With r²SCAN with spin–orbit coupling, we obtain for RaPb<sub>2</sub>BrF<sub>5</sub> (P4/nmm) a spin splitting of the valence band of 0.00 meV, a spin-splitting parameter α of the valence band of 0.00 eV Å, a spin splitting of the conduction band of 0.00 meV and a k-linear conduction-band spin-splitting coefficient of 0.00 eV Å. Calculations on Hf2Ti4In2C (Immm) with r²SCAN yield a shortest Ti–C bond length of 2.11 Å, a shortest Hf–C bond length of 2.26 Å and a shortest Ti–In bond length of 3.00 Å.